Computed values

[r²SCAN] ordered Sr2AsBr0.5I0.5 (R-3m): static k value = 11